Computed values

crystal; case; method; remark; Eb(H) at constant q = +1 (vs. free H atom, Eb > 0 means bound) [eV]; hydrogen binding energy referenced to the free atom for a Fermi level at the silicon valence band edge (positive when bound) [eV]; hydrogen binding energy referenced to the free atom for a Fermi level in the middle of the silicon band gap (positive when bound) [eV]; energy required to remove H as a free atom with EF at the bottom of the Si conduction band [eV]
ordinary Si–Si bond with additional H in the vicinity of the interface of SiO2 with (001) silicon (model 2); Si side of interface 1, d = 1.9 Å; r2SCAN; "one site in one model; not checked against measurements"; 3.56; 2.00; 1.62; 1.70